Computed values

Sn₃Rh₉Ho₃Si₂ (P6̄2m, No. 189) by r²SCAN -> density of states at the Fermi level 0.18 per eV per atom